[r2SCAN with HSE06 band edges] barium trimolybdate (space group P2_1/c), carbon substituting for oxygen, 4e site (0.37, 0.12, 0.11): unpaired-spin count for q = +4 = 0.00, unpaired-spin count for q = +3 = 1, unpaired-spin count for q = +2 = 0.00, unpaired-spin count for q = -2 = 0.00